Simulation summary

compound  space group  system  theory  result
B2 LaAg (110) surface  -  top layer LaAg, then LaAg  r2SCAN  E_surf 0.81 J/m2
monoclinic strontium bismuth oxide (SrBi2O4)  C2/m, monoclinic  (100) surface plane, top layer Bi, then 2 O, from the bulk band edges  r2SCAN+rVV10  conduction band minimum below the vacuum level 1.73 eV